Calculated properties

Ti₇C₂N₅ (C2/m)
functional: WC
mean density of states in a window of roughly ±0.4 eV centred on EF: 0.380 states/eV per atom

Pt2Ag (Cmcm)
functional: DFT-PBEsol
remark: doubtful: it relaxed to a cell whose proportions differ from the given one's by over 8%
mean density of states in a window of roughly ±0.4 eV centred on EF: 1.047 states/eV per atom
total energy with respect to the I4/mmm-ordered phase: 16.94 meV per atom